{"compound": "(0001)-oriented wurtzite ZnO between short-circuited zirconium-terminated ZrN(111) electrodes", "system": "monodomain film 8 cation layers thick, rock-salt-type ZrN strained into registry with it", "method": "r2SCAN+rVV10", "remark": "not checked against measurements; an interface reacted", "out-of-plane strain in the film's middle (relative to the bulk at the same in-plane lattice) [%]": -0.1}
{"compound": "Fe(001)/P4mm-KNbO3(001)/Fe(001) junction in short circuit", "system": "17 cation-containing layers, NbO2 facing the electrodes, body-centred cubic Fe strained into registry with the film, atomically abrupt, monodomain", "method": "r2SCAN+rVV10", "remark": "not checked against measurements", "out-of-plane strain in the film's middle (relative to the bulk at the same in-plane lattice) [%]": -1.2, "mean out-of-plane polar cation-anion offset in the bulk [Å]": 0.14}